N absorbed interstitially just beneath the IrAl(110) surface with Al/Ir termination (N adlayer at 5.9 at./nm² (3 at./cell), most weakly held atom buried at its energetically preferred site no more than 2.15 Å down, rest of the layer still on the surface) was studied in rev-vdW-DF2 (remark: the layer reconstructs the surface, and other reconstructions may be lower), where its height of the nitrogen atom over the uppermost atoms of the pristine surface equals -0.93 Å, its N–Al nearest-neighbour distance equals 1.93 Å, its N–Ir nearest-neighbour distance equals 2.13 Å, its minimum separation between this N and the remaining N adatoms equals 2.76 Å and its atoms-in-molecules (AIM) charge of nitrogen equals -1.43 e.
Within rev-vdW-DF2, the transition state for diffusion of N into the W(110) surface (the most weakly bound atom of an adsorbed layer of 10.5 N atoms/nm² (6 per cell), with the others left on the surface, between its most stable site on the surface and that up to 2.15 Å deep) (remark: the saddle leads to a state with another adatom moved) is found to have a height of the nitrogen atom over the uppermost atoms of the pristine surface of -0.52 Å, a N–W nearest-neighbour distance of 1.92 Å, a minimum separation between this N and the remaining N adatoms of 2.78 Å and an atoms-in-molecules (AIM) charge of nitrogen of -1.43 e.